DFT results

Formula	Symmetry	Theory	ΔE$_f$ [eV/atom]
C26H32N4O8Zn	P-1	r2SCAN+rVV10	-0.34
YSn	Pnma	r2SCAN	-0.84
V$_2$MnGe	Ama2, #40	r2SCAN	-0.32
CsAgTiF$_6$	P312, #149	r2SCAN	-3.05